First-principles data

According to PET-OMAD-S (machine-learned potential), the (100) facet of NbTiGeSi₃ in C2 (6.3 Å film) has a surface energy of 1.98 J/m2.
According to PET-OMat-S (machine-learned potential), the (010) facet of Cu₂NiPt in C2/m (6.6 Å film) has a surface energy of 1.97 J/m2.
At the DFT (PBEsol) level, the (112̄0) facet of wurtzite magnesium oxide (8.3 Å film) (remark: doubtful: it includes the strain energy of another functional's geometry) shows a surface energy of 1.47 J/m2. When MgO (phase not stated) is measured, the surface energy is 1.2 J/m² (single crystal, effective cleavage initiation energy, approximate mean, precracked and tested at 77 K, double-cantilever beam cleavage).
At the PBE+D3 level, the (010) facet of HgCd₃S₂Se₂ in Cm (6.5 Å film) (remark: doubtful: it includes the strain energy of another functional's geometry) shows a surface energy of 0.42 J/m2.